Within r2SCAN+rVV10, the short-circuited TaC(111)/wz-Al0.67Sc0.33N(0001)/TaC(111) heterostructure with each electrode terminated by its C plane (film thickness 8 cation layers, ordered zigzag chains of the minor cation, B1-TaC constrained to the film's in-plane lattice, abrupt junctions, one domain, polarization towards the junction considered) (remark: not checked against measurements) is found to have an areal density of contacts from the film's Al to the electrode's C of 7.2 per nm², a shortest length of contacts from the film's Al to the electrode's C of 2.04 Å, a mean length of contacts from the film's Al to the electrode's C of 2.04 Å, an areal density of contacts from the film's Sc to the electrode's C of 3.6 per nm², a shortest length of contacts from the film's Sc to the electrode's C of 2.23 Å and a mean length of contacts from the film's Sc to the electrode's C of 2.23 Å.